Sc2As (space group P-62m) by r²SCAN → mean Bader charge (Sc) 1.17 e, mean Bader charge (As) -2.35 e
P2TeSe6 (space group R3) by r2SCAN+rVV10 → bulk modulus 20 GPa
Ca2NiRhSn2 (space group Pmc21) by r²SCAN → unscreened plasma energy of free electrons 3.17 eV, least unscreened plasma energy over polarisations 2.62 eV, lowest plasmon 12.58 eV, plasmonic quality −ε1/ε2 at 633 nm 0.31, sunlight absorbed by an opaque piece 42 %, daylight through a 10 nm film 39 %
VW4Cr5 (space group P4/mmm) by r²SCAN → site moments (V) -1.09 μB
Au2CuAl (space group I-4m2) by r²SCAN → volume 15.1 Å³ per atom
Ta2NbMn (space group P4/mmm) by r²SCAN → volume 16.1 Å³ per atom
DyCu4Al8 (space group I4/mmm) by r²SCAN → plasma frequency 4.44 eV, rms Fermi velocity 6.77 ×10⁵ m/s, resistivity times mean free path 17.6 ×10⁻¹⁶ Ω m², lowest plasma frequency 4.38 eV, highest plasma frequency 4.56 eV, resistivity times mean free path along best axis 16.6 ×10⁻¹⁶ Ω m²
CuAuF4 (space group I4/mcm) by r²SCAN → colour CIELAB (L*) 37, colour CIELAB (a*) 9, colour CIELAB (b*) 20, colour CIELAB (C*) 22